1. CsTlSnCl4 [I4mm]: r2SCAN+rVV10 Vzz(Cs) -3.35 ×10²¹ V/m², Cs quadrupolar asymmetry parameter ηQ 0.00, absolute value of the nuclear quadrupole coupling constant of cesium 0.278 MHz, highest Cs NQR frequency 0.060 MHz, Vzz(Tl) -20.7 ×10²¹ V/m², Tl quadrupolar asymmetry parameter ηQ 0.00
2. Hf2TiNi2Pd2As4 [Pm]: r2SCAN Vzz(Ti) -2.29 ×10²¹ V/m², Ti quadrupolar asymmetry parameter ηQ 0.48, absolute value of the nuclear quadrupole coupling constant of titanium 13.7 MHz, highest Ti NQR frequency 2.86 MHz
3. LiSrC3O3N3 [C2/c]: r2SCAN Vzz(Li) 0.133 ×10²¹ V/m², Li quadrupolar asymmetry parameter ηQ 0.97, absolute value of the nuclear quadrupole coupling constant of lithium 0.129 MHz, highest Li NQR frequency 0.074 MHz, Vzz(Sr) 5.13 ×10²¹ V/m², Sr quadrupolar asymmetry parameter ηQ 0.84
4. Zr3Ni2RuGa3 [P-62m]: r2SCAN Vzz(Ga) 4.81 ×10²¹ V/m², Ga quadrupolar asymmetry parameter ηQ 0.43, absolute value of the nuclear quadrupole coupling constant of gallium 19.9 MHz, highest Ga NQR frequency 10.2 MHz
5. Mg2Ni3Sn3 [P63/mcm]: r2SCAN Vzz(Mg) -0.24 ×10²¹ V/m², Mg quadrupolar asymmetry parameter ηQ 0.00, absolute value of the nuclear quadrupole coupling constant of magnesium 1.16 MHz, highest Mg NQR frequency 0.349 MHz, Vzz(Ni) -1.73 ×10²¹ V/m², Ni quadrupolar asymmetry parameter ηQ 0.81
6. Na3In3GeO8 [R-3m]: r2SCAN Vzz(Na) -0.98 ×10²¹ V/m², Na quadrupolar asymmetry parameter ηQ 0.11, absolute value of the nuclear quadrupole coupling constant of sodium 2.45 MHz, highest Na NQR frequency 1.23 MHz, Vzz(In) 9.46 ×10²¹ V/m², In quadrupolar asymmetry parameter ηQ 0.06
7. NaAlOS [Pmc21]: r2SCAN Vzz(Na) -0.83 ×10²¹ V/m², Na quadrupolar asymmetry parameter ηQ 0.63, absolute value of the nuclear quadrupole coupling constant of sodium 2.08 MHz, highest Na NQR frequency 1.11 MHz, Vzz(Al) -2.82 ×10²¹ V/m², Al quadrupolar asymmetry parameter ηQ 0.34
8. Hf3ZrC2Se2 [P3m1]: r2SCAN Vzz(Zr) 1.79 ×10²¹ V/m², Zr quadrupolar asymmetry parameter ηQ 0.00, absolute value of the nuclear quadrupole coupling constant of zirconium 7.64 MHz, highest Zr NQR frequency 2.29 MHz